Calculated properties

Compound & Space group & Theory & Calculated minimum direct band gap [eV] \\
\hline
monoclinic ordered Cd₀.₈Hg₀.₂S₀.₂Te₀.₈ & Cm & r2SCANh & 1.153 \\
Na2O & Fd-3m & r2SCAN0 & 3.212 \\